DFT results

According to harmonic transition-state theory on r²SCAN+rVV10//rev-vdW-DF2, the decomposition of surface-bound N₂H₄ to surface-bound NH₂NH and H on Ir(111) with 2.9 coadsorbed PF₃ per nm² (1.03 nm² surface supercell) (remark: the same calculation in rev-vdW-DF2 missed its lab check on clean surfaces' barriers) has a log10(k_1/s⁻¹), forward step, T = 200 °C of 5.8, a log10(k_1/s⁻¹), forward step, T = 300 °C of 7.0, a log10(k_1/s⁻¹), forward step, T = 400 °C of 7.9 and a log10 of the backward rate constant in site⁻¹ s⁻¹ at 300 °C and unit coverages of 3.7. According to harmonic transition-state theory on rev-vdW-DF2, the elementary step Si₂Cl₆* → SiCl₂SiCl₃* + Cl* on the Cl-precovered (8.1 per nm²) Si-terminated CoSi₂(111) surface (1.12 nm² surface supercell) (remark: this method missed its lab check on clean surfaces' barriers; the surface itself rearranges; the saddle has no imaginary mode on a rigid slab; the layer rearranges into a higher form than its reference, and a lower one may exist; the saddle is mainly another motion than the bond's breaking; may be too fast, as any rise to the separated fragments isn't counted) has a log10(k_1/s⁻¹), forward step, T = 200 °C of -28.2, a log10(k_1/s⁻¹), forward step, T = 300 °C of -21.2 and a log10(k_1/s⁻¹), forward step, T = 400 °C of -16.3. At the harmonic transition-state theory on optB88-vdW//rev-vdW-DF2 level, the surface step AlH₂(CH₃O)* → AlH₂* + CH₃O* on Al-terminated ZrAl₃(110) with the D0₂₃ structure (remark: the same calculation in rev-vdW-DF2 missed its lab check on barriers) shows a log10(k_1/s⁻¹), forward step, T = 200 °C of 5.0, a log10(k_1/s⁻¹), forward step, T = 300 °C of 6.3, a log10(k_1/s⁻¹), forward step, T = 400 °C of 7.3, a log10 of the backward rate constant in site⁻¹ s⁻¹ at 300 °C and unit coverages of 8.6 and a log10 of the reactive sticking probability at 300 °C of 0.0. At the harmonic transition-state theory on r²SCAN+rVV10//rev-vdW-DF2 level, HCOOH* → CHOH* + O* on Ru(0001) with 3.1 Me-amd per nm² (1.59 nm² cell, Me-amd: N,N'-dimethylacetamidinate) (remark: the same calculation in rev-vdW-DF2 missed its lab check on clean surfaces' barriers) shows a log10(k_1/s⁻¹), forward step, T = 200 °C of 3.5, a log10(k_1/s⁻¹), forward step, T = 300 °C of 4.9, a log10(k_1/s⁻¹), forward step, T = 400 °C of 6.0 and a base-10 logarithm of the reaction probability per incident gas molecule at 300 °C, if not blocked by the layer of -6.4. At the harmonic transition-state theory on rev-vdW-DF2 level, the surface reaction CH₃C(O)CHCCCH_ads → CH₂C(O)CHCCCH_ads + H_ads on single-crystal Rh(100) (remark: this method missed its lab check on barriers) shows a log10(k_1/s⁻¹), forward step, T = 200 °C of 9.4, a log10(k_1/s⁻¹), forward step, T = 300 °C of 10.0, a log10(k_1/s⁻¹), forward step, T = 400 °C of 10.3 and a log10 of the backward rate constant in site⁻¹ s⁻¹ at 300 °C and unit coverages of 7.7. According to harmonic transition-state theory on rev-vdW-DF2, the reaction Hf(NH3)Cp2Cl2* → HfCp2Cl2* + NH3* on Hf/N-terminated HfN(100) (remark: this method missed its lab check on barriers; only an estimate, as no saddle converged) has a log10(k_1/s⁻¹), forward step, T = 200 °C of 12.5, a log10(k_1/s⁻¹), forward step, T = 300 °C of 12.8, a log10(k_1/s⁻¹), forward step, T = 400 °C of 13.0 and a log10 of the backward rate constant in site⁻¹ s⁻¹ at 300 °C and unit coverages of 3.8. According to harmonic transition-state theory on rev-vdW-DF2, the reaction HCO* → CH* + O* on Al/Cu-terminated θ-CuAl2(101) (remark: this method missed its lab check on barriers; the surface itself rearranges) has a log10(k_1/s⁻¹), forward step, T = 200 °C of 12.2, a log10(k_1/s⁻¹), forward step, T = 300 °C of 12.4 and a log10(k_1/s⁻¹), forward step, T = 400 °C of 12.5. At the harmonic transition-state theory on r²SCAN+rVV10//rev-vdW-DF2 level, the reaction N2* → 2 N* on Mo/Si-terminated tetragonal MoSi2(110) (remark: the same calculation in rev-vdW-DF2 missed its lab check on barriers) shows a log10(k_1/s⁻¹), forward step, T = 200 °C of -0.4, a log10(k_1/s⁻¹), forward step, T = 300 °C of 1.7, a log10(k_1/s⁻¹), forward step, T = 400 °C of 3.2, a log10 of the backward rate constant in site⁻¹ s⁻¹ at 300 °C and unit coverages of -16.4 and a log10 of the reactive sticking probability at 300 °C of -5.1. According to harmonic transition-state theory on r²SCAN+rVV10//rev-vdW-DF2, NH₃* → NH₂* + H* on Al/Ni-terminated NiAl(110) with 6.4 preadsorbed NH per nm² (0.94 nm² surface supercell) (remark: the same calculation in rev-vdW-DF2 missed its lab check on clean surfaces' barriers; the surface itself rearranges) has a log10(k_1/s⁻¹), forward step, T = 200 °C of 4.9, a log10(k_1/s⁻¹), forward step, T = 300 °C of 6.3 and a log10(k_1/s⁻¹), forward step, T = 400 °C of 7.3. According to harmonic transition-state theory on optB88-vdW//rev-vdW-DF2, the reaction SiH2I2* → SiHI2* + H* on Si-terminated Mo3Si(110) precovered with 7.4 Br per nm² (1.35 nm² cell) (remark: the same calculation in rev-vdW-DF2 missed its lab check on clean surfaces' barriers; the layer rearranges into a higher form than its reference, and a lower one may exist; only an estimate, as no saddle converged) has a log10(k_1/s⁻¹), forward step, T = 200 °C of 1.1, a log10(k_1/s⁻¹), forward step, T = 300 °C of 3.1 and a log10(k_1/s⁻¹), forward step, T = 400 °C of 4.5. At the harmonic transition-state theory on optB88-vdW//rev-vdW-DF2 level, MoO₂Br₂* + Si* → MoO₂Br* + SiBr* on Si-terminated Mo₅Si₃(110) (remark: the same calculation in rev-vdW-DF2 missed its lab check on barriers) shows a log10 of the forward rate constant in s⁻¹ at 200 °C, per site at unit coverages of 4.8, a log10 of the forward rate constant in s⁻¹ at 300 °C, per site at unit coverages of 6.3, a log10 of the forward rate constant in s⁻¹ at 400 °C, per site at unit coverages of 7.3 and a log10 of the backward rate constant in site⁻¹ s⁻¹ at 300 °C and unit coverages of 0.3. According to harmonic transition-state theory on RPBE//rev-vdW-DF2, the reaction CH3C(CH3)O* + O* → CH3C(CH2)O* + OH* on W(110) has a log10 of the forward rate constant in s⁻¹ at 200 °C, per site at unit coverages of -1.4, a log10 of the forward rate constant in s⁻¹ at 300 °C, per site at unit coverages of 1.0, a log10 of the forward rate constant in s⁻¹ at 400 °C, per site at unit coverages of 2.7 and a log10 of the backward rate constant in site⁻¹ s⁻¹ at 300 °C and unit coverages of 6.8. At the harmonic transition-state theory on r²SCAN+rVV10//rev-vdW-DF2 level, decomposition of SiH₃N(C(CH₃)(NCH(CH₃)₂))(CH(CH₃)₂)* to iPr-amd* and SiH₃* on the Ni/Si termination of NiSi(010) (b < a < c axis convention) (iPr-amd: N,N'-diisopropylacetamidinate) (remark: the same calculation in rev-vdW-DF2 missed its lab check on barriers; a lower, chelated state may have been missed; the surface itself rearranges; the barrier may be too low, as DFT didn't follow the whole path) shows a log10(k_1/s⁻¹), forward step, T = 200 °C of 3.5, a log10(k_1/s⁻¹), forward step, T = 300 °C of 5.4 and a log10(k_1/s⁻¹), forward step, T = 400 °C of 6.7. At the harmonic transition-state theory on optB88-vdW//rev-vdW-DF2 level, the reaction RuCp2* → Ru(cyclo[CCHCHCHCH])(Cp)* + H* on Al-terminated RuAl(100) precovered with 6.2 CH3 per nm² (1.61 nm² surface supercell) (remark: the same calculation in rev-vdW-DF2 missed its lab check on clean surfaces' barriers; may be too fast, as any rise to the separated fragments isn't counted) shows a log10(k_1/s⁻¹), forward step, T = 200 °C of -2.3, a log10(k_1/s⁻¹), forward step, T = 300 °C of 0.4, a log10(k_1/s⁻¹), forward step, T = 400 °C of 2.2 and a base-10 logarithm of the reaction probability per incident gas molecule at 300 °C, if not blocked by the layer of -9.7. At the harmonic transition-state theory on r²SCAN+rVV10//rev-vdW-DF2 level, the reaction Mo(CH2CHCH2)Cp(CO)2* → Mo(CH2CHCH2)Cp(CO)* + CO* on Mo(111) (remark: the same calculation in rev-vdW-DF2 missed its lab check on barriers) shows a log10(k_1/s⁻¹), forward step, T = 200 °C of 9.0, a log10(k_1/s⁻¹), forward step, T = 300 °C of 9.7, a log10(k_1/s⁻¹), forward step, T = 400 °C of 10.3 and a log10 of the reactive sticking probability at 300 °C of 0.0. At the harmonic transition-state theory on rev-vdW-DF2 level, HCl* → Cl* + H* on RhAl(110) (Al/Rh-terminated) with 6.9 Cl/nm² preadsorbed (1.01 nm² surface supercell) (remark: this method missed its lab check on clean surfaces' barriers; an adsorbed state may be short-lived) shows a log10(k_1/s⁻¹), forward step, T = 200 °C of 10.6, a log10(k_1/s⁻¹), forward step, T = 300 °C of 11.1 and a log10(k_1/s⁻¹), forward step, T = 400 °C of 11.4.